DFT results

| Formula | Symmetry | Case | Functional | Remark | Result |
|---|---|---|---|---|---|
| trigonal ordered In0.5Ga0.5N | P3m1 | -2% [0001] uniaxial strain | GFN1-xTB (tight binding) | - | lowest optical phonon frequency at Γ (imaginary shown as negative) 76.93 1/cm |
| trigonal LaLiTe2 | P3m1 | - | PET-OMat-S (machine-learned potential) | - | formation energy from the elements -1.4 eV per atom |
| rhombohedral AgBa2Cd3 | R-3m | - | HSE06 | - | calculated band gap E_g 0.0 eV |
| tetragonal CCuIrY2 | P4/mmm | same cell size and shape as Y2IrAuC | PBEsol | - | electronic DOS in a window of about ±0.2 eV centered on the Fermi energy 0.316 states/eV per atom; polarization-averaged intraband plasma energy 3.990 eV; Drude ħω_p (ab-plane component) 3.842 eV; Drude plasma energy ħω_p along the c axis 4.269 eV; ⟨ρλ⟩ (orientational average) 19.25 10⁻¹⁶ Ω m²; ρ_0λ within the basal plane 20.84 10⁻¹⁶ Ω m² |
| rhombohedral AuCdNiSr | R3m | (11-20)-plane biaxial strain: +4.5% | PBEsol | - | volume per atom 24 Å³/atom |
| tetragonal ordered Sn0.5Si0.5O2 | I-4 | - | DSH | - | calculated band gap E_g 7.7 eV |
| triclinic As3BiSiSnZn2 | P1 | - | PBEsol | without LO-TO splitting | highest phonon wavenumber at q = 0 (without LO–TO splitting) 359 1/cm |
| KO2Cl | Cmcm | - | HSE06 | - | calculated band gap E_g 4.0 eV |
| monoclinic ordered In0.5Ga0.5P0.25Sb0.75 | Cm | - | LDA | - | volume per atom 28 Å³/atom |
| tetragonal ordered TaNbGe0.5Si0.5 | P4mm | - | PET-OMat-S (machine-learned potential) | - | volume per atom 17 Å³/atom |
| hexagonal AuO2Rh | P63/mmc | - | r2SCAN | - | volume per atom 13 Å³/atom |
| tetragonal BeC2 | P42/mnm | - | HSE06+BSE | - | BSE refractive index at 589 nm 2.659 |
| orthorhombic Ba2O4PbSr | Cmmm | - | MACE-MPA-0 (machine-learned potential) | - | formation energy from the elements -2.3 eV per atom |
| tetragonal Al3CoRu2 | P4/mmm | - | r2SCAN | - | single-crystal elastic constant C33 353.3 GPa; single-crystal elastic constant C44 135.6 GPa; ν_VRH 0.256; isotropic aggregate V_P 7.076 km/s; polycrystalline shear wave velocity 4.051 km/s; Θ_D (elastic) 574.8 K |
| tetragonal CuLi2RbS2 | I4/mmm | - | HSE06 | - | volume per atom 22 Å³/atom |
| orthorhombic ordered Ba0.5Sr0.5Sc2S2Se2 | C222 | - | vdW-DF3-opt1 | - | volume per atom 28 Å³/atom |